{"compound": "gaseous SbCl2(NMe2)", "system": "name: dichloro(dimethylamido)antimony", "method": "ωB97X-D3(BJ)", "shortest centre–ligand Sb–Cl bond distance [Å]": 2.332, "maximum centre-to-ligand Sb–Cl distance [Å]": 2.356, "antimony–nitrogen distance [Å]": 1.978, "Cl–Sb–Cl angle [degrees]": 95, "narrowest Cl–Sb–N angle [degrees]": 96, "maximum Cl–Sb–N valence angle [degrees]": 99}
{"compound": "gaseous SbCl2(NHMe)", "system": "name: dichloro(methylamido)antimony", "method": "ωB97X-D3(BJ)", "shortest centre–ligand Sb–Cl bond distance [Å]": 2.331, "maximum centre-to-ligand Sb–Cl distance [Å]": 2.351, "antimony–nitrogen distance [Å]": 1.978, "Cl–Sb–Cl angle [degrees]": 95, "narrowest Cl–Sb–N angle [degrees]": 95, "maximum Cl–Sb–N valence angle [degrees]": 99}
{"compound": "gaseous SbCl2Br⁻", "system": "doublet, anion of: bromodichloroantimony", "method": "ωB97X-D3(BJ)", "shortest centre–ligand Sb–Cl bond distance [Å]": 2.365, "maximum centre-to-ligand Sb–Cl distance [Å]": 2.563, "antimony–bromine distance [Å]": 2.750, "narrowest Br–Sb–Cl angle [degrees]": 90, "maximum Br–Sb–Cl valence angle [degrees]": 179, "Cl–Sb–Cl angle [degrees]": 90}
{"compound": "gaseous SbCl3(NHMe2)", "method": "PBE0-D3(BJ)", "smallest Sb-Cl interatomic distance, central atom to ligand [Å]": 2.359, "longest Sb–Cl distance from central atom to ligand [Å]": 2.395, "interatomic distance between the central antimony atom and the nitrogen atom of the ligand [Å]": 2.598, "IAO atomic charge at the Sb center [e]": 1.06, "Bader charge of the central Sb atom [e]": 1.63}
{"compound": "gaseous SbCl3(OH2)⁻", "system": "doublet, in loosely held pieces, anion of: aquatrichloroantimony", "method": "ωB97X-D3(BJ)", "shortest Sb–Cl interatomic distance [Å]": 2.376, "antimony–oxygen distance [Å]": 4.655}
{"compound": "gaseous SbCl4", "system": "name: antimony tetrachloride", "method": "ωB97X-D3(BJ)", "shortest centre–ligand Sb–Cl bond distance [Å]": 2.291, "maximum centre-to-ligand Sb–Cl distance [Å]": 2.394, "θ_min(Cl–Sb–Cl) [degrees]": 99, "maximum Cl-Sb-Cl angle [degrees]": 152}